Calculated properties

crystal, space group, system, functional, remark, volume [Å³ per atom]
Mg2La2Ag3AuGa2, C2, -, TM, doubtful: the cell isn't fully relaxed, 22
Mg4ZnS3Se2, R3m, +1% biaxial strain parallel to (0001), GGA-PBEsol, -, 23
ordered CdS0.6Te0.4, I-4m2, -, rev-vdW-DF2, -, 30
BaSrGaGe (barium strontium gallium germanide), Amm2, -, HSE06 hybrid DFT, -, 33
Al-Cd compound AlCd, P-6m2, 3/3 superlattice, PET-MAD-S 1.6 (machine-learned potential), -, 19
lead diselenide (PbSe2), I4/mcm, -, r2SCAN+rVV10, -, 27
Mg2Cd3Te5, I-4m2, +0.8% uniaxial strain along [100], r2SCAN meta-GGA, -, 35
Cs3KH4O4, P1, -, GGA-PBEsol, -, 17